Calculated properties

Task: estimate the HSE06+SOC result for electron carriers in HfTi2Ni2Pd2As4 (Pm).
Answer: Seebeck coefficient at 300 K (doping 1e+18 per cm³) -14 μV/K, Seebeck coefficient at 300 K (doping 1e+19 per cm³) -15 μV/K, Seebeck coefficient at 300 K (doping 1e+20 per cm³) -21 μV/K and Seebeck coefficient at 300 K (doping 1e+21 per cm³) -35 μV/K

Q: What does r2SCAN+SOC give for Ga2GeS (I-42d) (remark: The undoped crystal's own electrons and holes change the coefficient by 10 μV/K or more up to 10¹⁸ per cm³ at 900 K, and the second set's often at heavier doping and lower temperature too. Those values hang on the gap, and on giving electrons and holes the same relaxation time. r2SCAN usually makes a gap too narrow. HSE06 gives these bands a gap of 1.54 eV)?
A: The undoped Seebeck coefficient (900 K) is -491 μV/K.

Task: estimate the DFT (r2SCAN) result for La13Gd3O24 (lanthanum gadolinium oxide) (C2) (at 300 K).
Answer: frequency below which heat is carried (50%) 46 cm-1 and frequency below which heat is carried (90%) 96 cm-1

Q: What does r2SCAN+SOC give for intermetallic Rb2Au3Tl (Pmma) (remark: The undoped crystal's own electrons and holes change the coefficient by 10 μV/K or more up to 10²⁰ per cm³ at 300 K, up to 10²⁰ at 600 K and up to 10²¹ at 900 K, and the second set's often at heavier doping and lower temperature too. Those values, of which some even have their sign reversed, hang on the overlap, and on giving electrons and holes the same relaxation time. r2SCAN can close a real gap. HSE06 gives these bands no gap)?
A: The undoped Seebeck coefficient (c, 300 K) is -9 μV/K, the undoped Seebeck coefficient (c, 600 K) is -26 μV/K and the undoped Seebeck coefficient (c, 900 K) is -43 μV/K.

Q: What does HSE06+SOC give for mobile holes (h⁺) in Bi2Te2Se (P2_1/m)?
A: The Seebeck coefficient at 900 K (doping 1e+18 per cm³) is -138 μV/K, the Seebeck coefficient at 900 K (doping 1e+19 per cm³) is -126 μV/K, the Seebeck coefficient at 900 K (doping 1e+20 per cm³) is 20 μV/K and the Seebeck coefficient at 900 K (doping 1e+21 per cm³) is 113 μV/K.

Task: estimate the DFT (r2SCAN) result for CaNi2Si2 (calcium nickel silicide) (I4/mmm).
Answer: electron phonon coupling lambda 0.34, three lowest branches share of lambda 43 %, superconducting temperature 0.00 K, superconducting temperature anisotropic 0.00 K, Sommerfeld coefficient with phonon enhancement 8.5 mJ/(K² mol of formula units) and states of both spins at Fermi level 0.54 per eV per atom

Q: What does DFT (r2SCAN) give for Ni2GeSi (Pmn2_1)?
A: The resistivity rise at 300 K is 0.37 % per K, the resistivity at 77 K is 1.5 μΩ cm, the resistivity of 8nm wire along best of three axes at 300 K is 19 μΩ cm, the current weighted mean free path at 300 K is 12 nm, the Drude lifetime at 300 K is 16 fs and the electronic thermal conductivity by Wiedemann Franz at 300 K is 68 W/(m K).

Task: estimate the r2SCAN+SOC result for NdPdAs (neodymium palladium arsenide) (P6_3/mmc) (remark: The undoped crystal's own electrons and holes change the coefficient by 10 μV/K or more up to 10²⁰ per cm³ at 300 K, up to 10²¹ at 600 K and up to 10²¹ at 900 K, and the second set's often at heavier doping and lower temperature too. Those values, of which some even have their sign reversed, hang on the overlap, and on giving electrons and holes the same relaxation time. r2SCAN can close a real gap. In the DFT code and without spin-orbit coupling, HSE06 gives these bands no gap).
Answer: undoped conductivity over relaxation time (a, 300 K) 100 ×10¹⁸ per Ω m s, undoped conductivity over relaxation time (a, 600 K) 110 ×10¹⁸ per Ω m s, undoped conductivity over relaxation time (a, 900 K) 110 ×10¹⁸ per Ω m s, undoped conductivity over relaxation time (c, 300 K) 31 ×10¹⁸ per Ω m s, undoped conductivity over relaxation time (c, 600 K) 36 ×10¹⁸ per Ω m s and undoped conductivity over relaxation time (c, 900 K) 41 ×10¹⁸ per Ω m s

Task: estimate the DFT (r2SCAN) result for Sr2PtHfO6 (strontium platinum hafnium oxide) (C2/m).
Answer: strongest infrared line 599 cm-1, strongest infrared line's intensity 2333 km/mol, total infrared intensity 10421 km/mol and highest polar longitudinal frequency 764 cm-1

Q: What does DFT (r2SCAN) give for GeSi (P-3m1)?
A: The vibrational free energy (50 K) is 48 meV/atom, the vibrational free energy (100 K) is 46 meV/atom, the vibrational free energy (200 K) is 34 meV/atom, the vibrational free energy (298 K) is 12 meV/atom, the vibrational free energy (600 K) is -93 meV/atom and the vibrational free energy (1000 K) is -290 meV/atom.

Task: estimate the r2SCAN+SOC result for electron carriers in aluminium thiophosphate (I222).
Answer: Seebeck coefficient at 300 K (doping 1e+18 per cm³) -516 μV/K, Seebeck coefficient at 300 K (doping 1e+19 per cm³) -320 μV/K, Seebeck coefficient at 300 K (doping 1e+20 per cm³) -140 μV/K and Seebeck coefficient at 300 K (doping 1e+21 per cm³) -37 μV/K

Q: What does r2SCAN+U give for MnCrGeO6 (P42nm) (at 300 K)?
A: The frequency below which heat is carried in 100 nm grains (50%) is 148 cm-1 and the frequency below which heat is carried in 100 nm grains (90%) is 307 cm-1.